Calculated properties

r²SCAN+rVV10 predicts that AlCl adsorbed on α-cristobalite SiO2(101) with 4.9 single silanols per nm² (coverage 0.61 per nm², intact) (remark: at best metastable, as a reacted form is lower in r2SCAN+rVV10) has a net Bader charge on the adsorbate of 0.16 e and a vacuum level shift on adsorption of 0.37 eV.
LAK on r²SCAN geometries gives a Ga atom (bonded to 4 O; 2.36 Å from the defect) at an O vacancy holding two H (charge +2; as one H on metal and a hydroxyl; the missing O was bonded to 1 In, 1 Ga and 2 Zn; nearest metals Ga at 1.8 Å, In at 2.1 Å, Zn at 2.4 Å, Zn at 2.5 Å and In at 3.5 Å) in amorphous InGaZnO4 (cooled at 270 K/ps) (remark: such values missed their lab check; a learned potential made the glass; the sign means little, as η is near 1) a quadrupole coupling C_Q of ⁷¹Ga of -11.9 MHz.
transition-state theory on rev-vdW-DF2//r²SCAN+rVV10 gives bis(ethylcyclopentadienyl)ruthenium adsorbed on a full inhibitor layer of hexafluoroacetylacetone (enol) (bound by Hhfac → C5HO2F6* + ½ H2; 2.5 per nm²) on clean Ru(0001) surface (cell footprint 1.57 nm², gas pressure set to 10 Pa) (remark: not checked against measurements; with estimated vibrations) a log10 of the equilibrium fractional coverage by the intact molecule, ignoring reactions (250 °C) of -9.3.
PBEsol on HSE06 geometries predicts that a substitutional carbon atom paired with a substitutional zinc atom in Si (charge -1, spin 1/2, about Cs symmetry, nucleus: Si with 4 Si at 2.36 to 2.37 Å, 3.88 Å from the atom with the most spin, mean of 2 alike) (remark: the isotropic part lacks core polarization) has an isotropic ²⁹Si hyperfine coupling a of -6.66 MHz and an axial ²⁹Si hyperfine coupling b (A∥ = a + 2b) of -2.30 MHz.